At the r²SCAN level, Ba2YCu4O8 (space group Cmmm) shows a shear modulus G of 51 GPa and an E of 133 GPa.